Computed values

Task: estimate the r2SCAN+U result for Mg2MnNb2O8 (C2/c).
Answer: volumetric strain ΔV/V0 due to filling with Li 7.9 %, average Li intercalation voltage 0.82 V, energy above competing phases after full Li insertion 120 meV atom⁻¹, number of Li atoms inserted per formula unit 2 and mean binding energy of lithium atoms in the host's interstices 0.82 eV

Task: estimate the r2SCAN+U result for MnSn2O6 (P42/mnm).
Answer: volumetric strain ΔV/V0 due to filling with Li 10.5 %, average Li intercalation voltage 2.68 V, energy above competing phases after full Li insertion 84 meV atom⁻¹, number of Li atoms inserted per formula unit 1 and mean binding energy of lithium atoms in the host's interstices 2.68 eV